Calculated properties

At the PBEsol level, a neutral Y self-interstitial (Y_i) in rhombohedral Y8CP3S4 [R-3m] (32-atom cell, from the pure elements) shows a formation enthalpy of 4.85 eV. According to HSE06, a neutral Ti antisite on the Mo site (Ti_Mo) in rhombohedral Ti4NbMo3C4 (titanium niobium molybdenum carbide) [R3m] (24-atom cell, from the pure elements) (remark: doubtful: it includes the strain energy of another functional's geometry) has a formation enthalpy of -1.18 eV. According to vdW-DF3-opt1, a neutral F interstitial in K3ZnF6 [I4/m] (30-atom cell, from the pure elements) (remark: doubtful: it includes the strain energy of another functional's geometry) has a formation enthalpy of 0.20 eV. According to HSE06, the neutral Ti vacancy (V_Ti) (next to 2 Al, 2 Mo and 8 Ti) in monoclinic Ti4MoAl3 intermetallic [Cm] (32-atom cell, from the pure elements) (remark: doubtful: it includes the strain energy of another functional's geometry) has a formation enthalpy of 2.83 eV.